Crystal	Space group	Case	Theory	Remark	Result
tetragonal Hf4SnGe	P4/mcc	Va_Hf^{×}, cell size N_atoms = 24	PBEsol	-	density of states within about 0.4 eV of the Fermi level 0.700 states/eV per atom
monoclinic ZrTiN	C2/m	-	WC	-	density of states within about 0.2 eV of the Fermi level 0.893 states/eV per atom
orthorhombic LaSc2Ga4	Immm	-	PET-MAD-S 1.6 (machine-learned potential)	-	formation energy -0.72 eV/atom
SrAu4Sb	F-43m	neutral Sr-on-Sb antisite, 24-atom cell	PBEsol	-	density of states within about 0.4 eV of the Fermi level 0.258 states/eV per atom
pyrite-type PbO2	Pa-3	Se_O, substitution level 1/16	r2SCAN	-	lattice constant a 5.462 Å; mean distance from the doped site to its 3 nearest neighbours 2.609 Å; change in volume per atom 5.375 %
trigonal NaBa3Ru2O9	P-3m1	Cs_Ba (site 1 of 2), substitution level 1/6	HSE06	-	density of states within about 0.4 eV of the Fermi level 0.404 states/eV per atom
Fe7Rh	Im-3m	neutral Fe vacancy (next to 6 Fe and 2 Rh), 32-atom cell	PBEsol+DMFT	-	largest lasting moment of a d shell in the paramagnet 2.340 μB; largest instantaneous moment of a d shell 2.657 μB
orthorhombic Ca2Au3Zn4Sn	C222	-	r2SCAN	-	lattice constant a 6.022 Å; lattice constant b 6.061 Å; lattice constant c 11.22 Å
CaPd2Sn	-	film with its surfaces parallel to the (001) planes, approximately 11 Å thick, indexed in the ordered unit cell, with Cd on the outermost Ca sites	HSE12	-	calculated band gap 0.00 eV
hexagonal Y3CBi	P63/mmc	(10-10) facet, slab thickness = 5.8 Å	MVS	-	density of states within about 0.2 eV of the Fermi level 0.499 states/eV per atom
orthorhombic InAlPSb	P2221	As_Sb, 6.25% As doping	GW (G0W0 from r²SCAN)	doubtful: differences from other cells or methods may come from unequal k-meshes, smearings or other settings	calculated widest gap near the Fermi level 0.908 eV; calculated gap between filled and empty levels 0.908 eV
triclinic CuC2NH2Br	P-1	isolated sheet, 2-layer-thick film	HSE06+D3	-	calculated smallest direct gap 2.307 eV
orthorhombic Cs2RbMg12As9	Cmmm	-	r2SCAN	-	mean electron effective mass 0.36 m_e
orthorhombic V2ReMoS8	Pmm2	Mo_i^{×}, cell size N_atoms = 24	r²SCAN+rVV10	-	density of states within about 0.4 eV of the Fermi level 0.256 states/eV per atom; spin polarisation near the Fermi level 26.06 %; net spin moment of the cell 4.016 μB; largest spin moment on one atom 2.118 μB
triclinic NbV3O10	P1	-	LC-ωPBE	-	calculated band gap 8.35 eV
La3GeSe2	Immm	neutral La interstitial, 30-atom cell	r²SCAN+SOC	-	density of states within about 0.4 eV of the Fermi level 0.456 states/eV per atom